Task: estimate the r2SCAN meta-GGA result for Ga-site-doped GaAs (F-43m) with 6.9×10²⁰ Hg atoms per cm³ (3.12% of that sublattice) (neutral dopants in a periodic supercell, undoped r2SCAN lattice parameters) (remark: the same calculation in HSE06 missed its lab check).
Answer: spin-orbit-induced change in the Drude effective mass of the dopant-free host with the same number of holes in rigid bands 23 %

Q: What does r²SCAN+rVV10//rev-vdW-DF2 give for NiCp(NO) adsorbed on Ni-terminated δ-Ni2Si(100) (axes b < a < c) precovered with 2.9 N(CH3)2 per nm² (1.05 nm² surface supercell) (remark: the same calculation in rev-vdW-DF2 missed its lab check on clean surfaces; the layer rearranges into a higher form than its reference, and a lower one may exist; an adsorbate's ring lies on the surface, and has nearly left its metal)?
A: The adsorption energy E_ads (negative = bound) is -2.50 eV and the change in E_ads with respect to the pristine surface (positive = less strongly bound) is 0.77 eV.

Task: estimate the r²SCAN+rVV10 result for pyridine molecule adsorbed on bare Ru(10-10) (adsorbed without dissociation, 1.09/nm²).
Answer: shortest C(adsorbate)-Ru(surface) bond length 2.16 Å, shortest N(adsorbate)-Ru(surface) bond length 2.09 Å, largest-magnitude change in C-N bond length on adsorption (signed) 0.117 Å, largest C-C bond length change upon adsorption 0.109 Å and largest-magnitude change in C-H bond length on adsorption (signed) 0.021 Å

Task: estimate the HSE06 on r²SCAN geometries result for hexagonal wurtzite-phase CdS, space group P6₃mc (No. 186), with Br on 6.25% of the S sites (1.2×10^21 cm^-3) (periodic dopant array, charge state q = 0, cell fixed to the undoped r2SCAN+rVV10 lattice, no SOC) (remark: not checked against measurements).
Answer: Fermi velocity relative to that of the undoped band, corrected for supercell zone folding 1.01, spectral weight of the band crossing EF after unfolding 96 %, bromine admixture in the band at the Fermi energy 3.1 % and percentage contribution of the replaced atom to the undoped band at the Fermi level 3.4 %